Computed values

With PBEsol+SOC, we obtain for NiCo6Al (space group P4/mmm) a net magnetic moment of 1.2 μB per atom.
With PBEsol, we obtain for FeO₃Ti (space group R3̄m) (on the lattice of TiRuO3) (remark: doubtful) a net magnetic moment of 0.3 μB per atom.
Calculations on ordered ErTe₀.₅S₀.₅ (space group R3̄m) with HISS yield a net magnetic moment of 1.5 μB per atom.
Calculations on Sn2VMo2Se10 (space group P-3m1) with MS-B86bl yield a net magnetic moment of 0.1 μB per atom.
Calculations on Nb₂ReSe₈W (space group Pmm2) with LDA+SOC yield a net magnetic moment of 0.0 μB per atom.
With PBEsol, we obtain for Fe₃Mn (space group Pmma) (+1.5% uniaxial strain along [100]) a net magnetic moment of 1.8 μB per atom.
With r²SCAN, we obtain for Fe2Ir (space group C2/m) a net magnetic moment of 2.2 μB per atom.
With PBEsol, we obtain for Ni₄PdPt₂ (space group C2/m) (spins alternating (010) planes) a net magnetic moment of 0.0 μB per atom.
With HSE06, we obtain for MnNbO₃ (space group R3̄c) a net magnetic moment of 0.8 μB per atom.
With HSE06, we obtain for FeNi₈Pt₂ (space group C2/m) a net magnetic moment of 0.9 μB per atom.
Calculations on MnO₈Ti₃ (space group R3̄m) with HSE06 yield a net magnetic moment of 0.2 μB per atom.
With PBEsol, we obtain for Co₄NiSi₄V₃ (space group Pm) a net magnetic moment of 0.1 μB per atom.
With r²SCAN, we obtain for Ta2Ir5Fe (space group Amm2) a net magnetic moment of 0.3 μB per atom.
With r²SCAN, we obtain for Bi₂FeO₆Ti (space group R3̄) (-3% biaxial strain in the (0001) plane) a net magnetic moment of 0.4 μB per atom.
Calculations on Mn₂Ni₃Pt₂V₃ (space group P4/mmm) with AM05 yield a net magnetic moment of 0.7 μB per atom.
Calculations on Pt4CoAl5 (space group P4/mmm) with PBEsol yield a net magnetic moment of 0.0 μB per atom.
With PBEsol, we obtain for CoFeHf₈Zn₂ (space group I4/mmm) a net magnetic moment of 0.1 μB per atom.
Calculations on Ag₈V (space group I4/mmm) with PBEsol yield a net magnetic moment of 0.4 μB per atom.
Calculations on B₄CrV (space group Pmma) with HSE12s yield a net magnetic moment of 0.5 μB per atom.
With PBEsol+SOC, we obtain for Al₄Co₅Cu (space group P4/mmm) a net magnetic moment of 0.1 μB per atom.
Calculations on Al₆CoCu₃Ni₂ (space group Pm) (+4.5% biaxial strain in the (001) plane) with LDA yield a net magnetic moment of 0.0 μB per atom.
With PBEsol+U, we obtain for Ag₂MnSe₄Si (space group I4̄) (on the lattice of Na2MnSiSe4) a net magnetic moment of 0.0 μB per atom.
With r²SCAN, we obtain for MoCo2Al (space group Fm-3m) a net magnetic moment of 0.7 μB per atom.
Calculations on MnRuGe (space group P63/mmc) with r²SCAN yield a net magnetic moment of 1.2 μB per atom.
With rVV10, we obtain for FeCoPd6 (space group P4/mmm) (-2.25% biaxial strain in the (001) plane) a net magnetic moment of 0.9 μB per atom.
Calculations on WCr2PtC (space group P4/mmm) (-0.5% biaxial strain in the (001) plane) with rMGGAC yield a net magnetic moment of 0.0 μB per atom.
Calculations on Er2NO (space group R-3m) with PBEsol (remark: not the ground state; doubtful: a reported test of magnetic order or of stability may not show what is said of it) yield a net magnetic moment of 1.3 μB per atom.
Calculations on Ni₄O₈Sr (space group R3̄m) with WC yield a net magnetic moment of 0.1 μB per atom.
Calculations on Cs₂F₂I₄Re (space group I4/mmm) with PBEsol yield a net magnetic moment of 0.3 μB per atom.
With r2SCAN+rVV10, we obtain for Co₄CuNiRu₆ (space group P3m1) a net magnetic moment of 0.7 μB per atom.
With PBEsol, we obtain for AlCo₂Cu₂Ni (space group Imm2) (on the lattice of IrCo2Cu2Al) a net magnetic moment of 0.5 μB per atom.
With PBEsol, we obtain for FeRh₄ (space group R3̄m) (at 12 GPa) (remark: doubtful) a net magnetic moment of 0.5 μB per atom.